We ran rev-vdW-DF2 on surface-bound SiCl$_3$CH$_3$ on silicon-terminated TaSi$_2$(10$\bar{1}$2) and found that its C-H bond length within the adsorbate is 1.10 Å, its C-Si bond length within the adsorbate is 1.85 Å and its longest Si-Cl bond length within the adsorbate is 2.06 Å.

We ran rev-vdW-DF2 on SiF$_3$CH$_3$ on tetragonal MoSi$_2$(112) with Si termination and found that its C-H bond length within the adsorbate is 1.10 Å, its C-Si bond length within the adsorbate is 1.83 Å and its longest Si-F bond length within the adsorbate is 1.60 Å.

We ran rev-vdW-DF2 on SiF$_3$CH$_3$(ads) on Ir(111) and found that its C-H bond length within the adsorbate is 1.10 Å, its C-Si bond length within the adsorbate is 1.83 Å and its longest Si-F bond length within the adsorbate is 1.60 Å.

When CH$_4$ adsorbed on the Al/Ir-terminated IrAl(110) surface is calculated with rev-vdW-DF2, the C-H bond length within the adsorbate is 1.10 Å.

When SiI$_3$CH$_3$ on the Si-terminated PtSi(011) surface (axes b < a < c) is calculated with rev-vdW-DF2, the C-H bond length within the adsorbate is 1.10 Å, the C-Si bond length within the adsorbate is 1.86 Å and the longest Si-I bond length within the adsorbate is 2.48 Å.

When WO(C$_2$H$_5$)Cl$_3$(ads) on W(110) is calculated with rev-vdW-DF2 (remark: some starts fell apart, so it may be short-lived), the C-H bond length within the adsorbate is 1.20 Å, the C-C bond length within the adsorbate is 1.53 Å, the longest W-Cl bond length within the adsorbate is 2.62 Å and the W-O bond length within the adsorbate is 2.35 Å.

We ran rev-vdW-DF2 on SiCl3OCH3 adsorbed on Si-terminated NbSi2(10-12) and found that its C-H bond length within the adsorbate is 1.10 Å, its C-O bond length within the adsorbate is 1.44 Å, its O-Si bond length within the adsorbate is 1.63 Å and its longest Si-Cl bond length within the adsorbate is 2.05 Å.

We ran rev-vdW-DF2 on CH3F adsorbed on Ni/Si-terminated NiSi(010) (axes b < a < c) and found that its C-H bond length within the adsorbate is 1.10 Å and its C-F bond length within the adsorbate is 1.41 Å.